{"compound": "MnAu2", "space_group": "I4/mmm", "method": "CHGNet 0.3.0 (machine-learned potential)", "minimum optical phonon frequency ω_min at the Γ point (imaginary modes negative) [cm-1]": 61.41}
{"compound": "Ta2Si", "space_group": "I4/mcm, No. 140", "system": "+2% (100) biaxial strain", "method": "PBE", "minimum optical phonon frequency ω_min at the Γ point (imaginary modes negative) [cm-1]": 93.00}
{"compound": "Ga2PtFeLa", "space_group": "I-4m2, No. 119", "method": "MACE-MPA-0 (machine-learned potential)", "minimum optical phonon frequency ω_min at the Γ point (imaginary modes negative) [cm-1]": 63.64}
{"compound": "cubic RbPbBr3", "space_group": "Pm-3m", "method": "r2SCAN", "minimum optical phonon frequency ω_min at the Γ point (imaginary modes negative) [cm-1]": -30.59}
{"compound": "Cd2Hg2S3Te", "space_group": "P3m1", "method": "Stillinger-Weber (force field)", "minimum optical phonon frequency ω_min at the Γ point (imaginary modes negative) [cm-1]": 39.52}
{"compound": "2H beta-GaSe", "system": "applied [1-100]–[0001] shear of +1.12%", "method": "PBE+D3(BJ)", "minimum optical phonon frequency ω_min at the Γ point (imaginary modes negative) [cm-1]": 19.60}
{"compound": "CdI2-type MgI2", "system": "applied [1-100]–[11-20] shear of +3.38%", "method": "PBE+D3(BJ)", "minimum optical phonon frequency ω_min at the Γ point (imaginary modes negative) [cm-1]": 65.25, "average high-frequency dielectric constant": 4.368, "orientationally averaged refractive index in the long-wavelength limit": 2.090}
{"compound": "HfTi2CN2", "space_group": "I4mm, No. 107", "method": "PET-MAD-S 1.6 (machine-learned potential)", "minimum optical phonon frequency ω_min at the Γ point (imaginary modes negative) [cm-1]": 142.6}
{"compound": "BiYLi2S4", "space_group": "C2/m, No. 12", "method": "PBEsol", "minimum optical phonon frequency ω_min at the Γ point (imaginary modes negative) [cm-1]": 69.51}
{"compound": "HfSiC2", "space_group": "P3m1", "method": "PBE", "minimum optical phonon frequency ω_min at the Γ point (imaginary modes negative) [cm-1]": 33.64}
{"compound": "Sn2HfPb3O9", "space_group": "P4/mmm, No. 123", "method": "SevenNet-l3i5 (machine-learned potential)", "minimum optical phonon frequency ω_min at the Γ point (imaginary modes negative) [cm-1]": -103.4}
{"compound": "Sr4Te3Se", "space_group": "Pm-3m", "method": "MACE-MPA-0 (machine-learned potential)", "minimum optical phonon frequency ω_min at the Γ point (imaginary modes negative) [cm-1]": 55.68}